- LaIr2Si (I41/amd): r²SCAN g(EF) 0.33 per eV per atom
- MoWTa (P3m1): r²SCAN g(EF) 0.43 per eV per atom
- Y5SiS5 (C2/m): r²SCAN g(EF) 0.19 per eV per atom
- Pt2Ba6Se (R3): r²SCAN g(EF) 0.75 per eV per atom
- Al2Ga5Zn4 (Immm): r²SCAN g(EF) 0.30 per eV per atom
- ErNiSi2 (Cmcm): r²SCAN g(EF) 0.33 per eV per atom
- Ga3In4AuBa2 (P-4m2): r²SCAN g(EF) 0.36 per eV per atom
- AuAg3Se3 (P-1): r²SCAN g(EF) 0.44 per eV per atom
- Hf4RuCu (P4/mmm): r²SCAN g(EF) 0.67 per eV per atom
- Sc5Ge3 (I4/mcm): r²SCAN g(EF) 0.68 per eV per atom
- YCo3Al2 (P6/mmm): r²SCAN g(EF) 0.67 per eV per atom
- hcp gold (P6_3/mmc): r²SCAN g(EF) 0.28 per eV per atom